Simulation summary

transition-state theory on rev-vdW-DF2//r²SCAN+rVV10 gives bis(ethylbenzene)molybdenum adsorbed on Cl-covered α-cristobalite SiO₂(101) (Cl coverage 4.9 nm⁻²) (1.63 nm² supercell, gas pressure 10 Pa) (remark: not checked against measurements) a log10 of the equilibrium fractional coverage by the intact molecule at 250 °C, ignoring reactions of -9.4.
transition-state theory on r²SCAN+rVV10 gives H2 adsorbed on a full inhibitor layer of pivalic acid (bound by tBuCOOH → C5H9O2* + ½ H2; 3.9 per nm²) on bare TiN(100) (1.78 nm² cell, gas at 10 Pa) (remark: this method missed its lab check on layers' densities and losses; the reference surface relaxed to a lower form) a log10 of the equilibrium fractional coverage by the intact molecule at 250 °C, ignoring reactions of -7.8.